Calculated properties

Task: estimate the DFT-r2SCAN result for NiIr<sub>2</sub>Ge in No. 69.
Answer: 11 component of the elastic stiffness tensor in Voigt notation 310 GPa, 12 component of the elastic stiffness tensor in Voigt notation 237 GPa, 13 component of the elastic stiffness tensor in Voigt notation 194 GPa, 22 component of the elastic stiffness tensor in Voigt notation 396 GPa, 23 component of the elastic stiffness tensor in Voigt notation 224 GPa and 33 component of the elastic stiffness tensor in Voigt notation 408 GPa

Q: What does DFT-r2SCAN give for ZnIr<sub>2</sub>Ti<sub>3</sub> in No. 123?
A: The principal EFG component V<sub>zz</sub> at the Zn site is 1.23 ×10²¹ V/m², the η<sub>Q</sub>(Zn) is 0.00, the magnitude of C<sub>Q</sub>(Zn) is 3.64 MHz and the maximum zinc nuclear quadrupole resonance (NQR) frequency is 1.09 MHz.

Task: estimate the DFT-r2SCAN result for V<sub>2</sub>AsN in No. 194.
Answer: real permittivity ε′ at 633 nm 1.8 and imaginary part of the relative permittivity at 633 nm 27

Task: estimate the r2SCAN+U result for RbFeS<sub>2</sub>O<sub>8</sub> in No. 147.
Answer: 2p orbital population per O atom (occupied states) 4.9 and O 2p-band center vs. VBM (occupied states) -2.81 eV

Q: What does DFT-r2SCAN give for Sn<sub>5</sub>Ag<sub>3</sub>Ca<sub>2</sub> in No. 36?
A: The PDOS(E<sub>F</sub>) of calcium 3d orbitals per eV per atom of Ca is 0.29, the PDOS(E<sub>F</sub>) of silver 4d orbitals per eV per atom of Ag is 0.065, the PDOS(E<sub>F</sub>) of tin 5s orbitals per eV per atom of Sn is 0.093 and the PDOS(E<sub>F</sub>) of tin 5p orbitals per eV per atom of Sn is 0.44.

Task: estimate the DFT-HSE06 result for C3H5N4NaO6 in P21/c.
Answer: calculated minimum direct energy gap 4.69 eV and calculated energy gap including spin-orbit interaction 4.64 eV

Task: estimate the DFT-r2SCAN result for Eu<sub>2</sub>K<sub>5</sub>Si<sub>4</sub>O<sub>13</sub>F in No. 11.
Answer: Bader volume averaged over K sites 19.2 Å³, Bader volume averaged over Eu sites 15.3 Å³, Bader volume averaged over Si sites 2.8 Å³, Bader volume averaged over O sites 17.3 Å³ and Bader volume averaged over F sites 15.5 Å³

Task: estimate the DFT-r2SCAN result for Zn<sub>9</sub>Cu<sub>2</sub>Sc in No. 191.
Answer: perceptual lightness L* 85, redness (a*) 1, color parameter b* 2 and chroma (C*<sub>ab</sub>) 2

Q: What does DFT-r2SCAN give for iridium-193 Mössbauer spectra of ZnIr<sub>3</sub>La<sub>2</sub>Sb<sub>4</sub> in No. 115?
A: The average isomer shift relative to Ir metal is -0.37 mm/s.

Task: estimate the DFT-r2SCAN result for PbZnSe<sub>2</sub>O<sub>8</sub> in No. 148.
Answer: calculated E<sub>gap</sub> 3.94 eV

Task: estimate the r2SCAN+rVV10 result for C16H36Cu2F12N6O4P2 in P-1.
Answer: net magnetization 0.00 μB per atom

Task: estimate the r2SCAN+SOC result for WP<sub>2</sub>O<sub>8</sub> in No. 164.
Answer: SOC-induced valence-band spin splitting 0.00 meV, spin-splitting coefficient α<sub>VB</sub> 0.00 eV Å, magnitude of the conduction-band spin splitting 0.00 meV and conduction-band spin-splitting coefficient α 0.00 eV Å